Within DFT (r2SCAN), a (103)-oriented surface of Ge4 Mn4 Y1 Zr1 (#123) is found to have a specific surface energy of 0.97 J/m².
Bi7 Cr1 S48 Sb24 (#1) was studied in r²SCAN+rVV10, where its K_0 equals 27 GPa.
Within the study of doping limits (r²SCAN, against HSE06's band edges), stannite Cu2CdSiTe4 is found to have an n-type pinning energy below the CBM of 0.701 eV and a p-type dopability limit above the valence band edge of -0.05 eV.
Be in an interstitial position (Be_i) in C4 Nb3 Ta2 (#12) was studied in DFT (r2SCAN), where its Be binding energy (one added atom) equals -1.22 eV, its lattice volume expansion due to a single beryllium interstitial equals 7.6 Å3 and its net cell magnetic moment change ΔM for one added Be atom equals 0.00 Bohr magnetons.
O30 Pb1 V12 (#1) was studied in r²SCAN+U, where its E_f equals -2.28 eV per atom.
A neutral Mn vacancy defect (Vac_Mn) in Ge1 Mn2 Pt5 (#55) (μ_Mn at the Mn-rich limit) was studied in DFT (r2SCAN), where its formation energy E_f equals 1.74 eV.
A (11-20)-oriented surface of Al1 As1 Se1 Zn1 (#160) was studied in DFT (r2SCAN) (remark: on (11−20), C next to Al, H to As), where its E_a(CH4* dissociation, r2SCAN) equals 1.46 eV, its E_a(CH4(g) dissociative adsorption, r2SCAN) equals 1.365 eV, its adsorption energy ΔE_ads of CH4 dissociated into neighboring fragments, calculated with r2SCAN equals -0.09 eV and its DFT-r2SCAN transition-state energy for bond cleavage in CH4 equals 1.37 eV.
Within an optimally tuned hybrid (PBE-based, with a spin-orbit correction), In2 Se4 Te1 (#87) is found to have a calculated E_g,dir − E_g,fund (OT hybrid functional) of 0.09 eV.
Within r²SCAN+rVV10, a (121)-oriented surface of Hf1 Ni3 (#59) (treated as non-magnetic) is found to have a specific surface energy of 2.74 J/m².
Within DFT (r2SCAN), Cu1 La3 S7 Sn1 (#173) is found to have a total magnetic moment per atom of 0.00 Bohr magnetons per atom.
Within DFT (r2SCAN), Co3 Ni1 (#194) is found to have a mass per unit volume of 9.22 g/cm^3, an energy above the lowest-energy combination of other phases of -9 meV atom⁻¹, an atomization energy per atom of 4.73 eV per atom and a DOS at the Fermi level of 0.50 per eV per atom.
Within DFT (r2SCAN), the (001) surface of CeRh2GeSi (I4mm) is found to have a specific surface energy of 1.31 J/m².
Within DFT (r2SCAN), a (131)-oriented surface of Si6 Y5 (#65) is found to have an E_vac − E_F of 3.68 eV.
Br6 Nb1 O4 Pr3 (#176) was studied in r²SCAN+rVV10 (remark: 4f levels left out), where its calculated band gap equals 2.74 eV.
Within DFT (r2SCAN), Pd1 Ta3 (#223) is found to have a volume per atom of 17.2 A^3/atom.
A (110)-oriented surface of Cd2 Gd1 Hg1 (#63) was studied in DFT (r2SCAN) (remark: perhaps lowered by a distortion), where its specific surface energy equals 0.79 J/m².
Within DFT (r2SCAN), a (11-2)-oriented surface of Al1 Co4 Fe1 (#12) is found to have a specific surface energy of 2.37 J/m².
Nd2CuTe4 (P21) was studied in DFT (r2SCAN), where its E_f equals -1.25 eV per atom.
Within DD-r²SCANH with spin-orbit coupling, Lu2MgS4 thiospinel is found to have a calculated band gap of 3.52 eV.
Within DFT (r2SCAN), Au4 Mg3 Zn1 (#229) is found to have a K_0 of 100 GPa.
Within DFT (r2SCAN), Nb5 Pt3 (#193) is found to have an E_f of -0.44 eV per atom.
Within r²SCAN with the RPA's correction, a neutral Li vacancy in Li2O (Fm-3m) is found to have a RPA-corrected lithium vacancy formation energy of 4.08 eV.
Within r²SCAN+rVV10, YAg3Te3 (R-3) is found to have a mass per unit volume of 6.97 g/cm^3, an energy above the lowest-energy combination of other phases of 11 meV atom⁻¹ and an atomization energy per atom of 3.69 eV per atom.
The (100) surface of CsAlO2 (Fd-3m) was studied in r²SCAN+rVV10, where its specific surface energy equals 1.36 J/m².
A (111)-oriented surface of Al1 Ge1 Zr2 (#38) (sites: 2) was studied in RPA, on RPBE's structures, where its adsorption energy of CO in the random phase approximation equals -1.49 eV.
Within DD-r²SCANH with spin-orbit coupling, O6 Ti1 Zr2 (#136) is found to have a bandgap difference (lowest direct − fundamental, DD-r2SCANH) of 0.07 eV.
Within r²SCAN+rVV10, B1 Be1 Li1 O3 (#2) is found to have a mass per unit volume of 2.49 g/cm^3, an energy above the lowest-energy combination of other phases of 22 meV atom⁻¹ and an atomization energy per atom of 6.11 eV per atom.
Within DFT (r2SCAN), As3 O8 Tl1 (#147) is found to have a K_0 of 38 GPa.
BaTe3 (P-421m) was studied in r²SCAN+rVV10, where its shear modulus G equals 20 GPa and its Young's modulus equals 49 GPa.
Mn11 Pd21 (#123) was studied in DFT (r2SCAN), where its total magnetic moment per atom equals 0.66 Bohr magnetons per atom.
Within r²SCAN+rVV10, Bi3 In1 S6 (#11) is found to have a mass per unit volume of 6.12 g/cm^3, an energy above the lowest-energy combination of other phases of 21 meV atom⁻¹ and an atomization energy per atom of 3.39 eV per atom.
A (100)-oriented surface of Ga2 O7 Si2 (#15) was studied in DFT (r2SCAN), where its ionization potential equals 8.61 eV.